Simulation summary

r²SCAN+rVV10 with HSE06 band edges gives BaTiO3 (100) [P4mm]/BaSrTi2O6 (110) [I4mm] [perovskite (100)] a valence band discontinuity ΔEv (positive if higher in BaTiO3) of 0.01 eV and a conduction band discontinuity ΔEc (positive if higher in BaTiO3) of -0.01 eV.
r²SCAN+rVV10 with HSE06 band edges predicts that Si (111) [Fd-3m]/CrGeTe3 (0001) [R-3] has a valence band discontinuity ΔEv (positive if higher in Si) of -0.72 eV and a conduction band discontinuity ΔEc (positive if higher in Si) of -0.16 eV.
r²SCAN+rVV10 with HSE06 band edges gives MgSiAs2 (001) [I-42d]/InGaP2 (001) [P-4m2] [zincblende (100)], fit 3 (remark: not checked against measurements) a valence band discontinuity ΔEv (positive if higher in MgSiAs2) of 0.06 eV and a conduction band discontinuity ΔEc (positive if higher in MgSiAs2) of 0.03 eV.
HSE gives MgGeP2 (101) [I-42d]/MgGeAs2 (101) [I-42d], fit 2 (remark: this method missed its lab check) a valence band discontinuity ΔEv (positive if higher in MgGeP2) of -0.56 eV and a conduction band discontinuity ΔEc (positive if higher in MgGeP2) of -0.01 eV.
r²SCAN+rVV10 predicts that ZnGeP2 (101) [I-42d]/CuAlSe2 (101) [I-42d], fit 2 (remark: this method missed its lab check) has a valence band discontinuity ΔEv (positive if higher in ZnGeP2) of 0.01 eV and a conduction band discontinuity ΔEc (positive if higher in ZnGeP2) of -0.11 eV.
r²SCAN+rVV10 with HSE06 band edges gives FeSe2 (101) [Pnnm]/GeTe (100) [Fm-3m] a valence band discontinuity ΔEv (positive if higher in FeSe2) of -0.67 eV and a conduction band discontinuity ΔEc (positive if higher in FeSe2) of 0.62 eV.
r²SCAN+rVV10 with HSE06 band edges predicts that ZnCN2 (100) [I-42d]/SiS2 (110) [Ibam] (remark: this method missed its lab check) has a valence band discontinuity ΔEv (positive if higher in ZnCN2) of 0.30 eV and a conduction band discontinuity ΔEc (positive if higher in ZnCN2) of 1.35 eV.
r²SCAN+rVV10 with HSE06 band edges gives InSe (0001) [P63/mmc]/Sb2TeSe2 (0001) [R3m] (remark: this method missed its lab check) a valence band discontinuity ΔEv (positive if higher in InSe) of -0.57 eV and a conduction band discontinuity ΔEc (positive if higher in InSe) of 0.22 eV.